First-principles data

## BaIrRhO6 (P312)
r²SCAN results
lattice parameter along the a axis: 5.274 angstrom
unit cell dimension c: 5.565 angstrom
crystal density: 6.545 g/cm^3
mean NN distance: 2.017 angstrom

## Ni3Al (I4/mmm)
r²SCAN results
remark: without LO-TO splitting
highest-frequency Γ mode without LO–TO splitting: 348 1/cm

## In3Ir2Ag (P4/mmm)
HSE results
mean atomic volume: 17.9 A^3/atom

## W2GaC (P63/mmc), at 6 GPa
AM05 results
mean atomic volume: 12.6 A^3/atom

## SrZnC2O6 (R-3), +0.75% biaxial strain in the (10-10) plane
r²SCAN results
total energy per atom referenced to zero strain: 0.510 meV/atom
mean biaxial stress (tension positive): 0.939 GPa

## MgY3S (Pm-3m)
GGA-PBEsol results
compression modulus: 63 GPa

## BaAlAu2Zn (I-4m2), on the lattice of BaMgAu2Zn
HSE results
electronic density of states near the Fermi level (within about 0.2 eV): 0.395 states/eV per atom

## CeFeGe3 (I4mm), +1% uniaxial strain along [001]
r²SCAN results
average Poisson strain: -0.243 %

## NbIr3 (Pm-3m), +3% uniaxial strain along [111]
r²SCAN results
remark: without LO-TO splitting
highest-frequency Γ mode without LO–TO splitting: 181 1/cm

## KBa2TaO5 (Immm)
MACE-MPA-0 (machine-learned potential) results
formation energy: -2.79 eV per atom

## Lu2PbCl2 (R-3m)
optB88-vdW results
electronic density of states near the Fermi level (within about 0.2 eV): 0.231 states/eV per atom

## AcCuF6 (C2/m), at 5 GPa
SCAN+rVV10 results
net magnetic moment μ: 0.00 μ_B/atom

## WTiPd4 (P4/mmm)
GGA-PBEsol results
formation energy: -0.31 eV per atom

## ordered Si0.5Ge0.125Sn0.375 (Pmm2)
MACE-MPA-0 (machine-learned potential) results
mean atomic volume: 25.9 A^3/atom

## half-Heusler LuPdBi
GGA-PBEsol results
mean atomic volume: 23.5 A^3/atom

## ZrWCoSi2 (F222)
GGA-PBEsol results
mean atomic volume: 14.9 A^3/atom

## LaZrPd2Sb2 (P-3m1)
GGA-PBEsol results
mean atomic volume: 21.8 A^3/atom

## ordered Sc0.75Ga0.25N (Cmmm), -1.5% biaxial strain in the (010) plane, other dimensions held
r²SCAN results
calculated Eg^dir: 0.859 eV

## CuSi (Immm), at 5 GPa
HSE results
mean atomic volume: 13.6 A^3/atom

## BaCa2ZnO4 (Cmmm)
HISS results
calculated band gap: 4.30 eV

## TiHg (P4/mmm)
OFR2 results
degree of spin polarisation around EF: 15.52 %
highest spin magnetic moment among all atomic sites: 0.800 μ_B

## YSeO (Cmce)
r2SCAN+D3(BJ) results
mean atomic volume: 17.8 A^3/atom

## Zr2N (P42/mnm), on the lattice of Ti2N
GGA-PBEsol results
electronic density of states near the Fermi level (within about 0.2 eV): 0.511 states/eV per atom
isotropically averaged Drude plasma energy: 5.648 eV
basal-plane Drude plasma energy ħω_p: 5.106 eV
c-axis Drude plasma frequency: 6.600 eV
orientationally averaged ρλ figure of merit: 8.462 10⁻¹⁶ Ω m²
product of resistivity and electron mean free path in the ab plane: 10.21 10⁻¹⁶ Ω m²

## IrAuIn2 (Pmmm)
GGA-PBEsol results
lowest zone-centre optic mode frequency (negative when imaginary): 35.96 1/cm

## KMgAgTe2 (I-4m2)
TASK results
remark: doubtful
harmonic mean of the directional hole effective masses: 0.793 m_e

## ordered W0.5Mo0.5Pt (P4/mmm)
GGA-PBEsol results
mean atomic volume: 15.0 A^3/atom

## CaScCu2Si2 (P-3m1), on the lattice of CaScCu2Ge2
HSE results
electronic density of states near the Fermi level (within about 0.2 eV): 0.313 states/eV per atom

## Mo2Ru2CoIrSi6 (Fmm2), +1.2% shear strain between [010] and [001]
HISS results
calculated band gap: 0.00 eV

## RbK2LaCl6 (R3), +4.5% uniaxial strain along [0001], other dimensions held
GGA-PBEsol results
remark: without LO-TO splitting
highest-frequency Γ mode without LO–TO splitting: 238 1/cm

## MgY2Co2 (Immm), at 1.5 GPa
r²SCAN results
remark: without LO-TO splitting
highest-frequency Γ mode without LO–TO splitting: 275 1/cm

## Mg2Cd2HgS5 (Imm2)
MACE-MPA-0 (machine-learned potential) results
remark: without LO-TO splitting
highest-frequency Γ mode without LO–TO splitting: 330 1/cm

## LaTi2Zn (P4mm)
r²SCAN results
product of resistivity and electron mean free path in the ab plane: 8.842 10⁻¹⁶ Ω m²
ρλ along the c-axis: 17.98 10⁻¹⁶ Ω m²